With r2SCAN+rVV10, we obtain for a suspended 4-cation-layer-thick membrane cut parallel to the (110) plane of polar orthorhombic HfO2 (Pmn2_1) (indices in the a, b, c = 3.4, 5.1, 3.8 Å setting, adsorbate-free) (remark: not checked against measurements) an effective coordination number in cation layer 1 (counted from the surface, mean of both faces) of 5.65 and an effective coordination number in cation layer 2 (counted from the surface, mean of both faces) of 6.7. With r2SCAN+rVV10, we obtain for an unsupported 6-cation-layer slab model of the rutile (P42/mnm) TiO2 (100) surface (under -2% biaxial strain, clean surfaces) (remark: not checked against measurements) a polar displacement of the cations relative to the anions in the film's middle (in-plane magnitude) of 0.076 Å and a polar displacement of the cations relative to the anions in the film's middle (out-of-plane magnitude) of 0.000 Å. With HSE06+D3(BJ)//r2SCAN+rVV10, we obtain for W_4 on clean α-Al2O3(0001) (best structure from the search, no reaction with the substrate) (remark: the same calculation in r2SCAN+rVV10 missed its lab check; the program warned about an electronic state) a binding energy per atom against isolated adatoms (positive if bound) of 2.62 eV, a binding energy per atom against free atoms (positive if bound) of 4.82 eV and an energy to split into adsorbed clusters of 2 and 2 atoms of 4.66 eV. With r2SCAN+rVV10, we obtain for one H2 molecule in non-crystalline SiO2 of normal mass density from a bond-switching simulation (remark: this method missed its lab check on average over such films; the glass is a bond-switching model; in some cells what the saddle joins is unconfirmed) a barrier to permeation (highest point of the easiest path through the glass, relative to the free gas, median over 5 cells) of 0.17 eV, a barrier to permeation with zero-point energy (highest point of the easiest path through the glass, relative to the free gas, median over 5 cells) of 0.26 eV, a barrier to diffusion (highest point of the easiest path through the glass, relative to the lowest site, median over 5 cells) of 0.31 eV and a barrier to diffusion with zero-point energy (highest point of the easiest path through the glass, relative to the lowest site, median over 5 cells) of 0.36 eV. Calculations on polar Pca2₁ Hf0.5Zr0.5O2 containing Gd on 6.25% of cation sites together with compensating O-site vacancies on 1.56% of O sites ((001) film, 0% biaxial strain, one Hf15Zr15Gd2O63 SQS, lowest-barrier unconstrained switching path found, 32 f.u.) with HSE06 on r2SCAN+rVV10 geometries (remark: 4f levels left out) yield a theoretical band gap (at the transition state) of 5.21 eV. Calculations on a H interstitial defect in iron [Im-3m, cubic] (ferromagnetic, p(H2) = 1 bar, assuming no compound formation) with PBEsol on rescaled RPBE geometries yield a log10 of the solubility in H atoms per host atom (100 °C) of -5.4, a log10 of the solubility in H atoms per host atom (400 °C) of -4.2 and a log10 of the solubility in H atoms per host atom (800 °C) of -3.7. Calculations on interstitial H near the interface of SiO2 on Si0.75Ge0.25(001) strained to Si (8.3 Å into the Si0.75Ge0.25 from interface 1, bonded to 1 Ge + 1 Si at charge +1, bonded to 1 Si at charge -1, Fermi level at the VBM of Si0.75Ge0.25, against H2 molecules) with HISS (remark: one site in one model; not checked against measurements) yield a formation energy (charge +1) of 0.96 eV, a formation energy (charge 0) of 1.86 eV and a formation energy (charge -1) of 2.38 eV. With PBEsol ΔSCF on r2SCAN+rVV10 geometries, we obtain for an O atom (bonded to H and C, and to Ge of the surface) of intact adsorbed iPrOH on bare Ge(100), with buckled dimers (p(2×2)) (coverage 0.78 per nm²) (remark: not checked against measurements) a core-level O 1s binding-energy shift (relative to O bonded to H and C in gaseous iPrOH) of -0.23 eV.